Simulation summary

* KLiN (I4/mmm), no spin: r²SCAN+rVV10 computed smallest direct band-gap energy Eg,dir 0.95 eV
* PO₂Br (Pc, #7): r²SCAN+rVV10 computed smallest direct band-gap energy Eg,dir 4.67 eV